We ran r2SCAN+rVV10 on a neutral missing Se atom (next to 3 Pt) in TaPtS2Se2 in P3m1, No. 156 (24-atom cell, from the pure elements) and found that its energy of formation is 1.9 eV. We ran PBEsol on Cu substituting for Ni in YbNiSb in F-43m (1 in 8) and found that its length of lattice vector a is 6.273 Å, its doped-site bond distance d_avg, averaged over the 8 nearest neighbours is 2.746 Å and its relative change in mean atomic volume is 0.556 %. We ran HSE06 on the B2 CsH (110) surface (15.8 Å film) and found that its VBM depth below vacuum is 3.4 eV. When TaW2 in C2/m is calculated with r2SCAN, the average volume per atom is 17 Å³ per atom. We ran r2SCAN on the LiAlSe2 (010) surface in Pna21, No. 33 (8.3 Å film) and found that its VBM depth below vacuum is 6.5 eV. We ran LDA on the Ni5Al (10-10) surface in P-62m, No. 189 (11.2 Å film) (remark: doubtful: it includes the strain energy of another functional's geometry) and found that its surface energy γ is 3.4 J m-2. When a neutral missing Ru atom (next to 8 Al) in RuCoAl2 in Pmm2, No. 25 (24-atom cell, from the pure elements) is calculated with PBEsol, the energy of formation is 1.5 eV. When a Sb-for-P substitution (8-fold site) in Sr2HgP2 in Cmc21, No. 36 (1 in 12) is calculated with PBEsol, the energy of substitution is 0.3 eV. When AuSnSb in F-43m, No. 216 is calculated with r2SCAN (remark: doubtful), the DOS within ~0.4 eV of EF is 0.465 states/eV per atom. When the Pb4SnSe2Te3 (100) surface in Imm2, No. 44 (8.9 Å film) is calculated with r2SCAN, the VBM depth below vacuum is 4.8 eV. We ran HSE06 on Li2CaI4 in C2/m, No. 12 and found that its minimum atomic pair distance r_min is 2.733 Å. We ran r2SCAN on the Ir7Rh2 (11-20) surface in P-31m, No. 162 (7.0 Å film) and found that its workfunction is 5.2 eV. When the α-NaAlH4 (101) surface (4.5 Å film) is calculated with HSE06, the VBM depth below vacuum is 7.2 eV. When SrCaMoAgO6 in Cm is calculated with rMS-RPBEl, the calculated energy band gap is 0.0 eV. When In2SnBr2I2 in C2/m, No. 12 is calculated with HSEsol, the calculated minimum vertical band gap is 1.991 eV and the harmonic average of the effective mass of holes over crystal directions is 0.620 m₀. We ran TPSS on a neutral Cd interstitial in CdIn2GeN4 in I-42m (32-atom cell, from the pure elements) (remark: doubtful: it includes the strain energy of another functional's geometry) and found that its energy of formation is 5.7 eV. When a Tl-for-K substitution in K2LiCrF6 in Fm-3m, No. 225 (1 in 8) is calculated with r2SCAN, the net magnetic moment of the simulation cell (spin only) is 12 Bohr magnetons and the largest single-site spin moment (m_max) is 2.838 Bohr magnetons. We ran PBEsol on Mg2GaGe in P21/m, No. 11 (remark: without LO-TO splitting) and found that its maximum zone-center phonon frequency (no LO-TO splitting) is 278 cm⁻¹. When Li4CuNCl2 in Immm, No. 71 is calculated with r2SCAN, the calculated minimum vertical band gap is 1.490 eV. We ran HSE06 on the RuZn4 (110) surface in I4/m, No. 87 (8.8 Å film) and found that its workfunction is 3.4 eV. We ran WC on LaScAs2Te2 in Pmn21, No. 31 (remark: doubtful: it includes the strain energy of another functional's geometry) and found that its ΔEf is -1.2 eV per atom. We ran r2SCAN on a neutral missing Mn atom in a sheet of Ca2MnI6 (36-atom cell) and found that its net magnetic moment of the simulation cell (spin only) is 13 Bohr magnetons and its largest single-site spin moment (m_max) is 4.511 Bohr magnetons. We ran r2SCAN on Ca4Al2N in I41/amd, No. 141 and found that its average volume per atom is 24 Å³ per atom. When a (110) film of YScIrZn (about 10 Å thick, with Lu for the outermost Sc) is calculated with optB88-vdW, the workfunction is 2.9 eV.